SevenNet-l3i5 (machine-learned potential) predicts that TiAg2Au (space group No. 69) has an ω_max(Γ) of the simulation cell of 182.3 cm-1.

r2SCAN+D3(BJ)-ATM gives ordered CdSe0.5Te0.5 (space group No. 115) an ω_max(Γ) of the simulation cell of 176.0 cm-1.

r2SCAN gives Ca6SeS4 (space group No. 12) an ω_max(Γ) of the simulation cell of 263.8 cm-1 and an excess enthalpy over a mechanical mixture of C2/m Ca6S5 and C2/m Ca6Se5 of 4.116 meV/atom.

HSE06 gives K2TiF4Cl2 (space group No. 12) an ω_max(Γ) of the simulation cell of 601.6 cm-1.

PBEsol gives MgCdHgSeTe2 (space group P1) (remark: doubtful: it relaxed to a cell whose proportions differ from the given one's by over 8%) an ω_max(Γ) of the simulation cell of 267.4 cm-1 and an excess enthalpy over a mechanical mixture of Cm Cd2HgSeTe2 and Cm Mg2HgSeTe2 of -7.143 meV/atom.

HSE06 gives ordered SrBr0.25Cl1.75 (space group No. 6) an ω_max(Γ) of the simulation cell of 207.5 cm-1 and an excess enthalpy over a mechanical mixture of Pnma SrBr2 and Pnma SrCl2 of 4.406 meV/atom.

rVV10 predicts that Sb2Se2S (space group No. 12) has an ω_max(Γ) of the simulation cell of 202.4 cm-1.

HSE06 predicts that ordered Sc0.2Ga0.6In0.2N (space group No. 44) has an ω_max(Γ) of the simulation cell of 682.4 cm-1.